DFT results

Q: What does r2SCAN give for monoclinic KInSn2S6 [C2/m]?
A: The energy released on O2 uptake is 4.12 eV per molecule and the O2 uptake by weight in the first reaction step is 16.4 %.

Task: estimate the r2SCAN+rVV10 result for orthorhombic Cs2Hg3Te4 [Pnma] (remark: the crystal is unstable).
Answer: energy released on O2 uptake 4.26 eV per molecule

Task: estimate the r2SCAN result for orthorhombic Er2AlGe2 [Immm] (remark: the crystal is unstable).
Answer: energy released on O2 uptake 11.09 eV per molecule

Q: What does r2SCAN+rVV10 give for ottemannite Sn2S3?
A: The energy released on O2 uptake is 5.33 eV per molecule and the O2 uptake by weight in the first reaction step is 4.8 %.

Task: estimate the r2SCAN result for triclinic Bi2S11 [P-1] (remark: the crystal is unstable).
Answer: energy released on O2 uptake 3.89 eV per molecule

Q: What does r2SCAN give for orthorhombic BaSmCuS3 [Cmcm]?
A: The energy released on O2 uptake is 4.84 eV per molecule and the O2 uptake by weight in the first reaction step is 14.3 %.

Q: What does r2SCAN+rVV10 give for cubic MnSe [P-43m] (species: O2)?
A: The energy released on O2 uptake is 4.94 eV per molecule and the O2 uptake by weight in the first reaction step is 8.0 %.

Task: estimate the r2SCAN result for HoNi2Si2 [I4/mmm].
Answer: energy released on O2 uptake 9.77 eV per molecule and O2 uptake by weight in the first reaction step 7.1 %

Q: What does r2SCAN give for OsAsP [Pmn21]?
A: The energy released on O2 uptake is 5.21 eV per molecule and the O2 uptake by weight in the first reaction step is 13.5 %.

Task: estimate the r2SCAN+rVV10 result for monoclinic AgSn2IrS6 [C2/m].
Answer: energy released on O2 uptake 4.27 eV per molecule and O2 uptake by weight in the first reaction step 8.8 %

Q: What does r2SCAN+rVV10 give for monoclinic HgAu2Se2 [C2/c] (remark: the crystal is unstable)?
A: The energy released on O2 uptake is 2.51 eV per molecule.

Q: What does r2SCAN give for orthorhombic ZnSnN2 [Pmc2_1]?
A: The energy released on O2 uptake is 5.84 eV per molecule and the O2 uptake by weight in the first reaction step is 7.5 %.

Task: estimate the r2SCAN result for tetragonal Er2NiSb2 [P-4m2] (remark: the crystal is unstable).
Answer: energy released on O2 uptake 10.00 eV per molecule

Q: What does r2SCAN+rVV10 give for orthorhombic Fr2CuVS4 [Fddd]?
A: The energy released on O2 uptake is 4.46 eV per molecule.

Task: estimate the r2SCAN+rVV10 result for chalcopyrite CuGaSe2.
Answer: energy released on O2 uptake 4.76 eV per molecule and O2 uptake by weight in the first reaction step 4.1 %

Task: estimate the r2SCAN+rVV10 result for monoclinic Te2S7 [C2] (remark: the crystal is unstable).
Answer: energy released on O2 uptake 3.71 eV per molecule